DFT results

LDA gives Mg2ZnAl (space group P63/mmc) a calculated energy band gap of 0.0 eV.
AM05 gives ScHfRuCu (space group F-43m) a calculated energy band gap of 0.0 eV.
HISS predicts that ScHfB4 (space group Immm) has a calculated energy band gap of 0.0 eV.
rSCAN gives CdAg5 (space group P4/mmm) a calculated energy band gap of 0.0 eV.
HSE06 predicts that In2AlGaSe4 (space group P1) (+0.8% isotropic strain within the (001) plane) has a calculated energy band gap of 0.8 eV.
HSE06@PBE gives CuAu-ordered GaAlN2 (space group P-4m2) (external pressure of 12 GPa) a calculated energy band gap of 4.6 eV.
CAM-B3LYP predicts that anatase (titanium dioxide) has a calculated energy band gap of 6.6 eV. Experiment gives it a band gap of 3.2 eV (anatase).
HSE06 predicts that HfNbFe (space group Imma) has a calculated energy band gap of 0.0 eV.
HSE06 predicts that K2InBiI5Br (space group P1) has a calculated energy band gap of 2.0 eV.
r²SCAN+rVV10 gives 2H-WSe2 (space group P63/mmc) (at 3 GPa) a calculated energy band gap of 0.9 eV. As measured, WSe2 (P63/mmc) at ambient pressure has a band gap of 1.2 eV (indirect).
optB88-vdW predicts that ZrTaC2 (space group P4mm) (on the lattice of TiTaC2) has a calculated energy band gap of 0.0 eV.
HSE06 gives Y5LiS8 (space group I-4) a calculated energy band gap of 2.9 eV.